DFT results

According to r2SCAN+rVV10+SOC, the neutral point defect Vac_{Sr} in tetragonal strontium molybdenum nickel phosphide (SrMoNiP2) in I-4m2, No. 119 (25 atoms per supercell) has a density of states within about 0.4 eV of the Fermi level of 0.502 states/eV per atom.